LAK on r2SCAN geometries run on low-density non-crystalline InGaZnO4 (mass density 5.53 g/cm³), O atom (bonded to 4 In; 3.92 Å from the defect) at an O vacancy (charge 0; the missing O was bonded to 2 In and 1 Ga; nearest metals Ga at 1.2 Å, In at 1.8 Å, In at 2.6 Å, Ga at 3.3 Å and Zn at 3.6 Å) (remark: such values missed their lab check; a learned potential made the glass) finished: ¹⁷O QCC (C_Q) = -1.75 MHz